DFT results

Task: estimate the DFT (r2SCAN) result for ZnAu2CuSc4 in R-3m.
Answer: wavelength of the reflectance dip 520 nm and reflectance at the local minimum of the reflection spectrum 31 %

Q: What does DFT (r2SCAN) give for YRh3Si7 in R-3c?
A: The wavelength of the reflectance dip is 630 nm and the reflectance at the local minimum of the reflection spectrum is 47 %.

Q: What does DFT (r2SCAN) give for CoFeV2 in P4/mmm?
A: The wavelength of the reflectance dip is 600 nm and the reflectance at the local minimum of the reflection spectrum is 53 %.

Task: estimate the DFT (r2SCAN) result for Sc6RuSb2 in P-62m.
Answer: wavelength of the reflectance dip 570 nm and reflectance at the local minimum of the reflection spectrum 34 %

Task: estimate the DFT (r2SCAN) result for Cu2GeSe3 in P31m.
Answer: wavelength of the reflectance dip 620 nm and reflectance at the local minimum of the reflection spectrum 27 %

Task: estimate the DFT (r2SCAN) result for BaPd2PtIn4 in R-3m.
Answer: wavelength of the reflectance dip 440 nm and reflectance at the local minimum of the reflection spectrum 37 %

Q: What does DFT (r2SCAN) give for Pb3Ba9N2 in P-3m1?
A: The wavelength of the reflectance dip is 480 nm and the reflectance at the local minimum of the reflection spectrum is 39 %.

Task: estimate the r²SCAN+rVV10 result for Tl4Se2S in Cmcm.
Answer: wavelength of the reflectance dip 490 nm and reflectance at the local minimum of the reflection spectrum 30 %

Q: What does DFT (r2SCAN) give for InSe2 in Cmcm?
A: The wavelength of the reflectance dip is 570 nm and the reflectance at the local minimum of the reflection spectrum is 31 %.

Q: What does DFT (r2SCAN) give for Ga4Ba3Ge2 in C2/m?
A: The wavelength of the reflectance dip is 490 nm and the reflectance at the local minimum of the reflection spectrum is 39 %.

Task: estimate the DFT (r2SCAN) result for ZnMg2Y in F-43m.
Answer: wavelength of the reflectance dip 580 nm and reflectance at the local minimum of the reflection spectrum 51 %

Q: What does DFT (r2SCAN) give for ScAsSe in I4/mmm?
A: The wavelength of the reflectance dip is 630 nm and the reflectance at the local minimum of the reflection spectrum is 41 %.

Task: estimate the DFT (r2SCAN) result for ordered NiGa0.25Al0.75 in R3.
Answer: wavelength of the reflectance dip 630 nm and reflectance at the local minimum of the reflection spectrum 43 %

Task: estimate the DFT (r2SCAN) result for Pt6TiSc in P4/mmm.
Answer: wavelength of the reflectance dip 420 nm and reflectance at the local minimum of the reflection spectrum 59 %

Task: estimate the DFT (r2SCAN) result for IrSrGe in P-6m2.
Answer: wavelength of the reflectance dip 430 nm and reflectance at the local minimum of the reflection spectrum 49 %

Q: What does DFT (r2SCAN) give for Gd3ZnO in Pm-3m?
A: The wavelength of the reflectance dip is 470 nm and the reflectance at the local minimum of the reflection spectrum is 44 %.